Computed values

Calculations on Sr2Mg7 (space group R-3m) with r2SCAN meta-GGA yield a mean Bader basin volume (Sr) of 24.4 Å³ and a mean Bader basin volume (Mg) of 30.4 Å³. Calculations on Sc2CoCuSn2 (space group P3m1) with r2SCAN meta-GGA yield a mean Bader basin volume (Sc) of 11.8 Å³, a mean Bader basin volume (Co) of 17.9 Å³, a mean Bader basin volume (Cu) of 17.8 Å³ and a mean Bader basin volume (Sn) of 26.9 Å³. Calculations on Tl2BiSbTe4 (space group P2/m) with r2SCAN+rVV10 yield a mean Bader basin volume (Tl) of 31.3 Å³, a mean Bader basin volume (Bi) of 26.9 Å³, a mean Bader basin volume (Sb) of 26.0 Å³ and a mean Bader basin volume (Te) of 39.1 Å³. With r2SCAN meta-GGA, we obtain for Ca2ScO3 (space group Immm) a mean Bader basin volume (Ca) of 11.4 Å³, a mean Bader basin volume (Sc) of 10.0 Å³ and a mean Bader basin volume (O) of 14.3 Å³. With r2SCAN meta-GGA, we obtain for TiV2As3 (space group Pmc21) a mean Bader basin volume (Ti) of 10.6 Å³, a mean Bader basin volume (V) of 11.1 Å³ and a mean Bader basin volume (As) of 21.8 Å³. Calculations on Li2ScNpO6 (space group R3) with r2SCAN meta-GGA yield a mean Bader basin volume (Li) of 3.1 Å³, a mean Bader basin volume (Sc) of 8.4 Å³, a mean Bader basin volume (Np) of 13.0 Å³ and a mean Bader basin volume (O) of 14.2 Å³. Calculations on C12H14Cl2N2OSZn (space group P-1) with r2SCAN+rVV10 yield a mean Bader basin volume (N) of 12.8 Å³, a mean Bader basin volume (H) of 6.2 Å³, a mean Bader basin volume (Zn) of 10.9 Å³, a mean Bader basin volume (C) of 10.3 Å³, a mean Bader basin volume (O) of 15.3 Å³ and a mean Bader basin volume (S) of 16.0 Å³. Calculations on La2PS (space group P4/mmm) with r2SCAN+rVV10 yield a mean Bader basin volume (La) of 22.4 Å³, a mean Bader basin volume (P) of 32.0 Å³ and a mean Bader basin volume (S) of 28.8 Å³. With r2SCAN+rVV10, we obtain for Sr2GeS4 (space group Ama2) a mean Bader basin volume (Sr) of 19.3 Å³, a mean Bader basin volume (Ge) of 12.5 Å³ and a mean Bader basin volume (S) of 31.7 Å³. With r2SCAN+U+rVV10, we obtain for Cs3CdMn2Cl9 (space group P-3m1) a mean Bader basin volume (Cs) of 35.1 Å³, a mean Bader basin volume (Cd) of 15.4 Å³, a mean Bader basin volume (Mn) of 11.2 Å³ and a mean Bader basin volume (Cl) of 29.1 Å³. With r2SCAN meta-GGA, we obtain for Sr2ZnAl2 (space group C2/m) a mean Bader basin volume (Sr) of 22.1 Å³, a mean Bader basin volume (Zn) of 27.7 Å³ and a mean Bader basin volume (Al) of 33.0 Å³. Calculations on TiNbCo (space group Cmcm) with r2SCAN meta-GGA yield a mean Bader basin volume (Ti) of 11.0 Å³, a mean Bader basin volume (Nb) of 18.3 Å³ and a mean Bader basin volume (Co) of 16.4 Å³. With r2SCAN meta-GGA, we obtain for NiNb3S6 (space group P6322) a mean Bader basin volume (Ni) of 10.2 Å³, a mean Bader basin volume (Nb) of 13.0 Å³ and a mean Bader basin volume (S) of 20.9 Å³. With r2SCAN meta-GGA, we obtain for NbV14W (space group Cmmm) a mean Bader basin volume (Nb) of 17.1 Å³, a mean Bader basin volume (V) of 13.2 Å³ and a mean Bader basin volume (W) of 21.6 Å³. Calculations on Ti3V2Si3 (space group P63/mcm) with r2SCAN meta-GGA yield a mean Bader basin volume (Ti) of 11.6 Å³, a mean Bader basin volume (V) of 10.5 Å³ and a mean Bader basin volume (Si) of 19.5 Å³. Calculations on SnAs2Po4 (space group R-3m) with r2SCAN+rVV10 yield a mean Bader basin volume (As) of 23.8 Å³, a mean Bader basin volume (Sn) of 26.7 Å³ and a mean Bader basin volume (Po) of 35.6 Å³. With r2SCAN meta-GGA, we obtain for AcBi2O4At (space group P4/mmm) a mean Bader basin volume (Bi) of 21.6 Å³, a mean Bader basin volume (Ac) of 20.6 Å³, a mean Bader basin volume (O) of 14.5 Å³ and a mean Bader basin volume (At) of 44.9 Å³. Calculations on TiMo2Sn (space group Ama2) with r2SCAN meta-GGA yield a mean Bader basin volume (Ti) of 10.6 Å³, a mean Bader basin volume (Mo) of 18.0 Å³ and a mean Bader basin volume (Sn) of 20.2 Å³. With r2SCAN meta-GGA, we obtain for La4PtAgAu2 (space group R-3m) a mean Bader basin volume (La) of 22.7 Å³, a mean Bader basin volume (Pt) of 31.2 Å³, a mean Bader basin volume (Ag) of 27.5 Å³ and a mean Bader basin volume (Au) of 30.9 Å³. With r2SCAN+rVV10, we obtain for C12H8AgAsF6N4S (space group P-1) a mean Bader basin volume (Ag) of 20.9 Å³, a mean Bader basin volume (C) of 9.9 Å³, a mean Bader basin volume (As) of 5.0 Å³, a mean Bader basin volume (N) of 12.8 Å³, a mean Bader basin volume (H) of 6.0 Å³ and a mean Bader basin volume (S) of 22.4 Å³. Calculations on CeFe2Si2 (space group I4/mmm) with r2SCAN meta-GGA yield a mean Bader basin volume (Ce) of 19.2 Å³, a mean Bader basin volume (Fe) of 13.5 Å³ and a mean Bader basin volume (Si) of 18.1 Å³. Calculations on Zr5Au3S (space group P63/mcm) with r2SCAN meta-GGA yield a mean Bader basin volume (Zr) of 15.0 Å³, a mean Bader basin volume (Au) of 27.5 Å³ and a mean Bader basin volume (S) of 18.4 Å³. Calculations on RuBr3 (space group Pmmn) with r2SCAN+rVV10 yield a mean Bader basin volume (Ru) of 14.0 Å³ and a mean Bader basin volume (Br) of 30.6 Å³. Calculations on Ca2RhGa3 (space group P63/mmc) with r2SCAN meta-GGA yield a mean Bader basin volume (Ca) of 13.7 Å³, a mean Bader basin volume (Rh) of 24.1 Å³ and a mean Bader basin volume (Ga) of 20.8 Å³. Calculations on Sc4PdAu2Zn (space group R-3m) with r2SCAN meta-GGA yield a mean Bader basin volume (Sc) of 11.2 Å³, a mean Bader basin volume (Pd) of 25.8 Å³, a mean Bader basin volume (Au) of 29.2 Å³ and a mean Bader basin volume (Zn) of 21.1 Å³. With r2SCAN meta-GGA, we obtain for SmZn12 (space group I4/mmm) a mean Bader basin volume (Sm) of 18.9 Å³ and a mean Bader basin volume (Zn) of 14.9 Å³. Calculations on KCdRhF6 (space group Imma) with r2SCAN meta-GGA yield a mean Bader basin volume (K) of 24.7 Å³, a mean Bader basin volume (Cd) of 14.5 Å³, a mean Bader basin volume (Rh) of 12.2 Å³ and a mean Bader basin volume (F) of 15.9 Å³. With r2SCAN+rVV10, we obtain for KTl3Sb2Se6 (space group C2/m) a mean Bader basin volume (K) of 20.8 Å³, a mean Bader basin volume (Tl) of 27.9 Å³, a mean Bader basin volume (Sb) of 23.4 Å³ and a mean Bader basin volume (Se) of 31.5 Å³. Calculations on calcium manganese germanium garnet (space group I41/a) with r2SCAN+U yield a mean Bader basin volume (Ca) of 11.2 Å³, a mean Bader basin volume (Mn) of 7.8 Å³, a mean Bader basin volume (Ge) of 7.9 Å³ and a mean Bader basin volume (O) of 13.5 Å³. With r2SCAN meta-GGA, we obtain for CaAlB14 (space group Imma) a mean Bader basin volume (Ca) of 11.4 Å³, a mean Bader basin volume (Al) of 3.8 Å³ and a mean Bader basin volume (B) of 8.0 Å³. Calculations on Pb3SnBr6Cl2 (space group C2/m) with r2SCAN+rVV10 yield a mean Bader basin volume (Pb) of 25.1 Å³, a mean Bader basin volume (Sn) of 23.3 Å³, a mean Bader basin volume (Br) of 39.9 Å³ and a mean Bader basin volume (Cl) of 35.1 Å³. With r2SCAN meta-GGA, we obtain for CoNi3Pd4 (space group C2/m) a mean Bader basin volume (Co) of 10.7 Å³, a mean Bader basin volume (Ni) of 11.0 Å³ and a mean Bader basin volume (Pd) of 15.2 Å³.